Calculated properties

Calculations on GeSi (space group P3m1, trigonal) (1 GPa) with GFN1-xTB (tight binding) (remark: doubtful: the gap is so narrow that the bands may be inverted) yield a hole effective mass mh* harmonically averaged over directions of 0.195 m0.

Calculations on KLaO6Ti2 (space group Amm2, orthorhombic) with PBE (remark: doubtful) yield a hole effective mass mh* harmonically averaged over directions of 1.293 m0.

Calculations on Ga3InSe4 (space group P3m1, trigonal) with LDA yield a hole effective mass mh* harmonically averaged over directions of 0.129 m0.

Calculations on InO3Sc (space group P3m1, trigonal) with LDA (remark: doubtful) yield a hole effective mass mh* harmonically averaged over directions of 1.264 m0.

Calculations on In4OTe5 (space group Cm, monoclinic) with mBJ (remark: doubtful) yield a hole effective mass mh* harmonically averaged over directions of 1.058 m0.

Calculations on AsNa6O8P (space group P23, cubic) (7.5 GPa) with RPBE (remark: doubtful) yield a hole effective mass mh* harmonically averaged over directions of 4.133 m0.

Calculations on Al3AsPSb (space group Imm2, orthorhombic) with PBE yield a hole effective mass mh* harmonically averaged over directions of 0.234 m0.

With PBEsol+D3(BJ), we obtain for Al2AsGa2P3 (space group Fmm2, orthorhombic) (+2% uniaxial strain parallel to [010]) a hole effective mass mh* harmonically averaged over directions of 0.246 m0.

With PBE, we obtain for O8Ti3Zr (space group Cm, monoclinic) (10 GPa) (remark: doubtful) a hole effective mass mh* harmonically averaged over directions of 3.326 m0.

With LAK, we obtain for N2ScY (space group I41/amd, tetragonal) a hole effective mass mh* harmonically averaged over directions of 0.392 m0.

Calculations on Al3BN6Y2 (space group Cm, monoclinic) with LDA yield a hole effective mass mh* harmonically averaged over directions of 1.087 m0.

With PBEsol, we obtain for Ga2Al2PAs3 (space group Cm) a hole effective mass mh* harmonically averaged over directions of 0.200 m0.

With r2SCAN, we obtain for Al2O6SrZr (space group I-42m, tetragonal) a hole effective mass mh* harmonically averaged over directions of 1.012 m0.

With PBEsol, we obtain for Ge5N8Si (space group Pm, monoclinic) ((001) in-plane biaxial strain of +2.4%) (remark: doubtful) a hole effective mass mh* harmonically averaged over directions of 1.367 m0 and a ΔE vs. the undeformed cell of 14.40 meV atom⁻¹.

Calculations on HgS2Zn (space group P63mc, hexagonal) with r2SCAN yield a hole effective mass mh* harmonically averaged over directions of 0.282 m0.

Calculations on YF3 (space group Pm-3m) with PBE (remark: doubtful) yield a hole effective mass mh* harmonically averaged over directions of 4.603 m0.

With PBE+SOC, we obtain for LiNbO2 (space group P63/mmc) a hole effective mass mh* harmonically averaged over directions of 0.679 m0.

With r2SCAN+rVV10, we obtain for a 2D slab of Pt2S2SeSnTe3 (-2.4% uniaxial strain along the shortest lattice vector) a hole effective mass mh* harmonically averaged over directions of 0.554 m0, a ΔE vs. the undeformed cell of 5.436 meV atom⁻¹ and a uniaxial stress (tension positive) of -1.714 N/m.

Calculations on Y2TaNbO8 (space group P2) with PBE yield a hole effective mass mh* harmonically averaged over directions of 1.868 m0.

Calculations on O3SiZn (space group R32, rhombohedral) (+4.5% uniaxial strain parallel to [11-20]) with LDA yield a hole effective mass mh* harmonically averaged over directions of 1.218 m0.

With r2SCAN+rVV10, we obtain for KLaO6Sn2 (space group P4/mmm, tetragonal) (+2% equibiaxial strain in (110), other strain components zero) (remark: doubtful) a hole effective mass mh* harmonically averaged over directions of 1.821 m0.

With PBE, we obtain for LaScAl2O6 (space group R32) a hole effective mass mh* harmonically averaged over directions of 1.016 m0.

Calculations on CdMg5O6 (space group C2/m, monoclinic) ((001) in-plane biaxial strain of +1.5%) with PBEsol (remark: doubtful) yield a hole effective mass mh* harmonically averaged over directions of 1.270 m0.

Calculations on AlGaInO6Sc (space group R3, rhombohedral) with PBE (remark: doubtful) yield a hole effective mass mh* harmonically averaged over directions of 4.407 m0.